Al₂GeO (#122) / PET-OMAD-S (machine-learned potential) / lowest optical phonon frequency at Γ (imaginary shown as negative): 60.88 1/cm
Cd3As2O8 (P-1) / GGA-PBEsol / lowest optical phonon frequency at Γ (imaginary shown as negative): -38.55 1/cm